LAK on r²SCAN geometries run on heavily doped InP (F-43m) with 1.56% substitution of In by Al ([Al] = 3.1×10²⁰ cm⁻³), periodically arranged neutral impurities, cell dimensions from r2SCAN+rVV10 for the undoped crystal, no spin-orbit interaction (remark: not checked against measurements) finished: cell volume times rms matrix element of the dopant potential between conduction states separated by 0.93 Å⁻¹ and lying 0.88 eV from the band edge = 27 eV Å³
r²SCAN run on F-43m ZnTe with [Br_Te] = 1.1×10²¹ cm⁻³ (6.25% of Te sites), periodically arranged neutral impurities, cell dimensions from r2SCAN+rVV10 for the undoped crystal, no spin-orbit interaction (remark: not checked against measurements) finished: cell volume times rms matrix element of the dopant potential between conduction states separated by 1.03 Å⁻¹ and lying 0.39 eV from the band edge = 86 eV Å³
r²SCAN run on P6_3mc ZnO with a substitutional P_Zn concentration of 5.9×10²⁰ cm⁻³ (1.39% of Zn sites), non-SOC calculation, ordered array of charge-neutral dopants, undoped r2SCAN cell parameters, dopant point group 3m (remark: not checked against measurements) finished: cell volume times rms matrix element of the dopant potential between conduction states separated by 0.40 Å⁻¹ and lying 0.54 eV from the band edge = 140 eV Å³
TASK on r²SCAN geometries run on F-43m GaP with [Te_P] = 1.5×10²¹ cm⁻³ (6.25% of P sites), regularly spaced neutral dopants, constrained to the pristine r2SCAN cell, no SO coupling (remark: not checked against measurements) finished: cell volume times rms matrix element of the dopant potential between conduction states separated by 1.15 Å⁻¹ and lying 0.03 eV from the band edge = 120 eV Å³
r²SCAN run on heavily doped SiGe (F-43m) with 3.12% substitution of Ge by O ([O] = 7.3×10²⁰ cm⁻³), ordered alloy, periodic array of neutral dopants, at the undoped r2SCAN lattice, site symmetry mm2, no spin-orbit coupling (remark: not checked against measurements) finished: cell volume times rms matrix element of the dopant potential between conduction states separated by 0.57 Å⁻¹ and lying 0.04 eV from the band edge = 16 eV Å³
r²SCAN run on InAlP2 (P-4m2) with 3.12% Te substitution for P (6.8×10²⁰ cm⁻³), ordered alloy, neutral dopants in a periodic supercell, undoped r2SCAN lattice parameters, without SOC (remark: not checked against measurements) finished: cell volume times rms matrix element of the dopant potential between conduction states separated by 1.11 Å⁻¹ and lying 0.14 eV from the band edge = 91 eV Å³
HSE06 on r²SCAN geometries run on rutile GeO2 (P42/mnm) containing 1.5×10²¹ cm⁻³ substitutional Cl on O sites (2.08% site fraction), regularly spaced neutral dopants, constrained to the pristine r2SCAN cell, no SO coupling (remark: not checked against measurements) finished: cell volume times rms matrix element of the dopant potential between conduction states separated by 0.73 Å⁻¹ and lying 1.54 eV from the band edge = 77 eV Å³
LAK on r²SCAN geometries run on Si (Fd-3m) doped with 1.56 at.% substitutional O (7.7×10²⁰ cm⁻³), neutral dopants in a periodic supercell, undoped r2SCAN lattice parameters, C_2v site symmetry, without SOC (remark: not checked against measurements) finished: cell volume times rms matrix element of the dopant potential between conduction states separated by 0.58 Å⁻¹ and lying 0.04 eV from the band edge = 22 eV Å³
LAK on r²SCAN geometries run on GaN (P63mc) with Bi on 2.78% of the N sites (1.2×10²¹ cm⁻³), periodic array of neutral dopants, at the undoped r2SCAN lattice, no spin-orbit coupling (remark: not checked against measurements) finished: cell volume times rms matrix element of the dopant potential between conduction states separated by 0.61 Å⁻¹ and lying 1.21 eV from the band edge = 74 eV Å³
HSE06 on r²SCAN geometries run on bulk AlN (P63mc) in which gallium occupies 2.78% of the aluminum positions (impurity density 1.3×10²¹ cm⁻³), regularly spaced neutral dopants, constrained to the pristine r2SCAN cell, no SO coupling (remark: not checked against measurements) finished: cell volume times rms matrix element of the dopant potential between conduction states separated by 0.63 Å⁻¹ and lying 0.80 eV from the band edge = 22 eV Å³
TASK on r²SCAN geometries run on F-43m BP with [Sn_B] = 1.3×10²¹ cm⁻³ (3.12% of B sites), regularly spaced neutral dopants, constrained to the pristine r2SCAN cell, no SO coupling (remark: not checked against measurements) finished: cell volume times rms matrix element of the dopant potential between conduction states separated by 0.69 Å⁻¹ and lying 0.04 eV from the band edge = 3 eV Å³
LAK on r²SCAN geometries run on α-Ga2O3 (R-3c) with 1.56 at.% of the Ga sublattice occupied by Al (6.5×10^20 cm^-3), regularly spaced neutral dopants, constrained to the pristine r2SCAN cell, no SO coupling (remark: not checked against measurements) finished: cell volume times rms matrix element of the dopant potential between conduction states separated by 0.59 Å⁻¹ and lying 1.04 eV from the band edge = 32 eV Å³